tetragonal InAl2PAs2 [I-4m2], 2 GPa by DFT (PBE) -> direction-averaged hole mass m_h (harmonic mean) 0.218 m_0